[MACE-MPA-0 (machine-learned potential)] rhombohedral Ga4Al3PAs6 [R3m, rhombohedral]: bulk modulus K = 75 GPa
[DFT-r2SCAN] monoclinic Au6Bi3Te2Se [Cm, monoclinic]: bulk modulus K = 60 GPa
[DFT-r2SCAN] Ti2Mn2AlGa3 [I4mm] (remark: doubtful): bulk modulus K = 107 GPa
[DFT-PBEsol] tetragonal BaSrCa2O4 [P4/mmm, tetragonal]: bulk modulus K = 95 GPa
[PET-OMat-S (machine-learned potential)] Co3Ga2Ge2 [Immm]: bulk modulus K = 134 GPa
[PET-OMat-S (machine-learned potential)] orthorhombic Ca4Ir2Pt2C3N [Fmmm, orthorhombic]: bulk modulus K = 96 GPa
[PET-OMAD-S+D3(BJ) (machine-learned potential)] cubic Sr3SbBr3 [Pm-3m, cubic]: bulk modulus K = 31 GPa
[DFT-PBEsol] TiMoPtNi [Pmmm]: bulk modulus K = 237 GPa
[MACE-MPA-0 (machine-learned potential)] trigonal TlCdInBr6 [P312, trigonal]: bulk modulus K = 14 GPa
[PET-OMat-S (machine-learned potential)] tetragonal Ta3Cr5 [P4/mmm, tetragonal]: bulk modulus K = 217 GPa
[PET-OMAD-S (machine-learned potential)] BaCuZn3 [I4mm] (remark: doubtful: it relaxed to a cell whose proportions differ from the given one's by over 8%): bulk modulus K = 51 GPa
[PET-OMat-S (machine-learned potential)] trigonal Zr4In2CO [P-3m1, trigonal]: bulk modulus K = 108 GPa
[DFT-PBEsol] cubic MgYScIn [F-43m, cubic]: bulk modulus K = 61 GPa
[PET-MAD-S 1.6 (machine-learned potential)] trigonal MgCd2STe2 [P3m1, trigonal]: bulk modulus K = 42 GPa
[DFT-PBEsol] tetragonal NbZn2Mg [P4/mmm, tetragonal]: bulk modulus K = 111 GPa
[DFT-PBEsol] rhombohedral thallium indium disulfide [R3m, rhombohedral]: bulk modulus K = 54 GPa
[DFT-PBEsol] rhombohedral PbB2HfO6 [R-3, rhombohedral]: bulk modulus K = 114 GPa
[DFT-PBEsol] cubic TiRuRhAl [F-43m, cubic]: bulk modulus K = 228 GPa
[MACE-MPA-0 (machine-learned potential)] cubic TiVCr4 [F-43m, cubic]: bulk modulus K = 182 GPa
[PET-MAD-S 1.6 (machine-learned potential)] monoclinic Ag2NaInI4 [P2/m, monoclinic]: bulk modulus K = 23 GPa
[PET-OMAD-S (machine-learned potential)] LiNbO3-type magnesium metastannate: bulk modulus K = 160 GPa
[PET-MAD-S 1.6+D3(BJ) (machine-learned potential)] tetragonal AgAlSiO4 [I-4, tetragonal]: bulk modulus K = 81 GPa
[SevenNet-0 (machine-learned potential)] rhombohedral Ta2CoIr3 [R-3m, rhombohedral]: bulk modulus K = 282 GPa
[SevenNet-l3i5 (machine-learned potential)] rhombohedral MgSnCl6 [R-3, rhombohedral]: bulk modulus K = 26 GPa